Calculated properties

- bare Ru(0001), reaction Ru(cymene)(chd) → C16H21Ru* + H* (by C-H scission; Ru(cymene)(chd) = (1,3-cyclohexadiene)(p-cymene)ruthenium) at a full inhibitor layer of butanethiol (bound by BuSH → C4H9S* + ½ H2; 5.7 per nm²), less one molecule per cell,, 1.57 nm² cell: optB88-vdW//r²SCAN+rVV10 (remark: not checked against measurements; an unconfirmed saddle) E_TS − E(separated reactants) 0.43 eV, transition-state energy relative to the adsorbed state 1.51 eV, shift of the transition-state energy by the inhibitor, inhibited less uninhibited surface, each at its best site 2.18 eV
- amorphous Si3N4 surface with 4.3 NH2 nm⁻² and 4.3 NH nm⁻², reaction Mo(CO)6 → MoC6O6(NH2)* (in which the surface's Si-N bond parts, with what it took from the surface in brackets) at a full inhibitor layer of butylamine (bound by BuNH2 → C4H11N*; 1.7 per nm²), less one molecule per cell,, 1.16 nm² surface unit cell: ωB97M-V//r²SCAN+rVV10 (remark: not checked against measurements; its edge-sharing tetrahedra may be unusually reactive; one patch of a glass that a learned potential made; the slab has a lower form) E_TS − E(separated reactants) 0.82 eV, transition-state energy relative to the adsorbed state 1.50 eV, shift of the transition-state energy by the inhibitor, inhibited less uninhibited surface, each at its best site -0.34 eV, reaction energy to the adsorbed products, relative to the separated reactants -0.62 eV
- amorphous Al2O3 with 7.2 OH per nm², reaction Mo(CO)6 → Mo(CO)5* + CO at a full inhibitor layer of ethanethiol (bound by EtSH + OH* → C2H5S* + H2O; 4.5 per nm²), 1.11 nm² cell: r²SCAN+rVV10 (remark: not checked against measurements; from a constrained structure, not a true saddle; one patch of a glass that a learned potential made; the slab has a lower form) E_TS − E(separated reactants) 2.37 eV, transition-state energy relative to the adsorbed state 2.85 eV
- amorphous HfO2 with 6.7 OH per nm², reaction O-H* + Ru(tmm)(CO)3 → O-Ru(CO)3(tmm·H)* (Ru(tmm)(CO)3 = tricarbonyl(trimethylenemethane)ruthenium) at a full inhibitor layer of aniline (bound by aniline + OH* → C6H6N* + H2O; 4.2 per nm²), 1.19 nm² cell: r²SCAN+rVV10 (remark: not checked against measurements; from a constrained structure, not a true saddle; one patch of a glass that a learned potential made) E_TS − E(separated reactants) 4.08 eV, transition-state energy relative to the adsorbed state 4.57 eV, shift of the transition-state energy by the inhibitor, inhibited less uninhibited surface, each at its best site 3.79 eV
- amorphous SiO2 with 4.1 OH/nm², reaction [C2H3O2]* + Ru(acac)3 → acac* + [C2H3O2]Ru(acac)2 (Ru(acac)3 = tris(acetylacetonato)ruthenium) at a full inhibitor layer of acetic acid (bound by AcOH + OH* → C2H3O2* + H2O; 3.4 per nm²), 1.45 nm² surface unit cell: r²SCAN+rVV10 (remark: not checked against measurements; from a constrained structure, not a true saddle; one patch of a glass that a learned potential made; the slab has a lower form) E_TS − E(separated reactants) 1.08 eV
- bare W(110) slab, reaction [C11H19O2]* + HfCp(NMe2)3 → NMe2* + [C11H19O2]Hf(C5H5)(NMe2)2* (HfCp(NMe2)3 = (cyclopentadienyl)tris(dimethylamido)hafnium) at a full inhibitor layer of 2,2,6,6-tetramethyl-3,5-heptanedione (enol) (bound by Hthd → C11H19O2* + ½ H2; 1.3 per nm²), 1.48 nm² surface unit cell: rev-vdW-DF2//r²SCAN+rVV10 (remark: not checked against measurements; from a constrained structure, not a true saddle) E_TS − E(separated reactants) 5.58 eV, transition-state energy relative to the adsorbed state 6.18 eV
- bare Cu(111), reaction [C4H10O3P]* + MoO2Cl2 → Cl* + [C4H10O3P]MoO2Cl* at a full inhibitor layer of butylphosphonic acid (bound by BuPO3H2 → PC4H10O3* + ½ H2; 5.4 per nm²), 1.48 nm² cell: r²SCAN+rVV10 (remark: not checked against measurements; a higher saddle may lie on the way; from a constrained structure, not a true saddle; the top may be a constrained point on the way into the layer) E_TS − E(separated reactants) 0.70 eV
- bare Mo(110) slab, reaction TaCl5 → TaCl4* + Cl* at a full inhibitor layer of aniline (bound by aniline → C6H6N* + ½ H2; 2.6 per nm²), 1.54 nm² surface unit cell: optB88-vdW//r²SCAN+rVV10 (remark: not checked against measurements; an unconfirmed saddle; the inhibitors move aside, over an unknown barrier) E_TS − E(separated reactants) 0.64 eV, transition-state energy relative to the adsorbed state 1.68 eV